Computed values

We ran LDA on Zr3S2Te2Se2 (P1, #1) (remark: doubtful: it includes the strain energy of another functional's geometry) and found that its enthalpy of mixing ΔH_mix from the R3 end members Zr3S2Se4 and Zr3S2Te4 is 9.632 meV/atom.